* Zr5Pb3Sn [P6_3/mcm], r2SCAN-relaxed structure: PBEsol + Boltzmann transport with a constant mean free path (remark: not checked against measurements) three-axis average of the transverse orbital MR at a field-mean free path product of 100 T nm 5.2 %, three-axis average of the transverse orbital MR at a field-mean free path product of 1000 T nm 91 %, longitudinal orbital magnetoresistance Δρ/ρ at Bℓ = 100 T nm, averaged over three axes 2.3 %, longitudinal orbital magnetoresistance Δρ/ρ at Bℓ = 1000 T nm, averaged over three axes 27 %
* HfSiO4 (hafnium silicate) [I4_1/amd], defect pair of the O vacancy and interstitial H, spin-1/2 center with charge 0, near-Cs symmetry: r2SCAN on HSE06 geometries (remark: this charge is never the stable one) spin population summed over all H atoms 0.20 electrons, spin population summed over all Hf atoms 0.51 electrons, spin population summed over all O atoms 0.20 electrons, spin population summed over all Si atoms 0.08 electrons
* isolated neutral Al–Br atom pair, lowest electronic state located, positive if the negative end points away from Br: scalar-relativistic r2SCAN dipole moment with the atoms 1.8 Å apart 1.44 D, dipole moment with the atoms 2 Å apart 0.42 D
* perovskite-type SrTiO3 in which lanthanum replaces 1 of the strontium atoms and aluminum replaces 1 of the titanium atoms in 4 formula units, lowest arrangement found, (111) film at +2% biaxial strain, space group P1, pseudocubic axes a ≤ b ≤ c: DFT-LDA (remark: the same calculation in PBEsol on the r2SCAN+rVV10 structure missed its lab check; for one orientation of the dopants) high-frequency dielectric constant along a 5.67, ε^∞_bb 5.78, ε_∞ (E ∥ c) 5.75
* gas-phase DEA reaction CrS2 + e⁻ → CrS⁻ + S: ωB97M-V//ωB97X-D3(BJ) (remark: not checked against measurements; spin-contaminated) thermochemical reaction threshold ΔE(0 K) 1.40 eV
* Si–Si bond rupture in aqueous medium with OH⁻ as the etching species (silicon represented by the cluster Si(OH)F2–SiH3), explicit solvation by 3 further H2O, 1 mol dm⁻³ etchant, by an associative mechanism: PBE0-D3(BJ)/SMD//B3LYP-D4 (remark: this method missed its lab check) free energy of the pre-reaction complex with respect to the isolated reactants at 25 °C -30.9 kJ/mol, Gibbs activation energy ΔG‡ of TS1 measured from the separate reactants (2 H transfers with formation of the Si-O bond, 25 °C) 19.2 kJ/mol, ΔG of the adduct intermediate with respect to the separate reactants at 25 °C -43.9 kJ/mol, TS2 free energy referenced to the infinitely separated reactants (Si–Si bond rupture and H transfer, 25 °C) 3.8 kJ/mol, product-complex free energy at 25 °C, referenced to the free reactants -139.2 kJ/mol
* surface reaction BH2N(C(CH3)(NCH3))(CH3)(ads) → Me-amd(ads) + BH2(ads) on Ru(10-15), Me-amd: N,N'-dimethylacetamidinate: optB88-vdW//rev-vdW-DF2 (remark: the same calculation in rev-vdW-DF2 missed its lab check) forward barrier E_a,fwd, referenced to the adsorbed reactant 0.77 eV, transition-state energy referenced to the vapor-phase reactant -2.66 eV
* the gas-phase dissociation Sb(CF3)3⁺ → Sb(CF3)2⁺ (rearranged) + CF3: ωB97M-V//ωB97X-D3(BJ) (remark: not checked against measurements) dissociation energy (T = 0 K) 0.88 eV
* rutile titanium dioxide [P4_2/mnm], O vacancy, charge 0, spin 1, about C1 symmetry, nucleus: O with 3 Ti at 1.87 to 2.00 Å, 4.04 Å from the atom with the most spin: r2SCAN on HSE06 geometries (remark: the sign means little, as η is near 1) quadrupolar coupling constant χ of oxygen-17 -1.21 MHz
* otherwise clean Si(001)-2x1 strained in plane by −3.0%, reaction SiH3* → SiH2* + H* (decomposition of an adsorbed fragment; the group's H moves to a surface Si atom that is three or more bonds from its site, and its Si atom bonds to a surface Si atom that is two bonds from its site) at the two atoms of one dimer (Si-SiH3 and Si-H), periodic surface cell, 2.22 nm²: r2SCAN+rVV10 (remark: not checked against measurements; a state with two lone dangling bonds may have a lower, spin-polarized form) ΔE_rxn -0.66 eV
* non-crystalline In-Zn oxide of metal composition In:Zn = 1:3, O atom (bonded to 4 Zn; 3.28 Å from the defect) at an O vacancy (charge +2; the missing O was bonded to 4 Zn; nearest metals Zn at 2.4 Å, Zn at 2.5 Å, Zn at 2.6 Å, Zn at 2.6 Å and Zn at 3.3 Å): LAK on r2SCAN geometries (remark: such values missed their lab check; a learned potential made the glass; includes a lasting rearrangement of the glass) electric quadrupole coupling constant C_Q of the O-17 nucleus 2.10 MHz
* CrOBr2⁺ formation from gas-phase CrOBr3 (e⁻ + CrOBr3 → CrOBr2⁺ + Br + 2e⁻): ωB97M-V//ωB97X-D3(BJ) (remark: not checked against measurements; spin-contaminated) thermochemical reaction threshold ΔE(0 K) 11.69 eV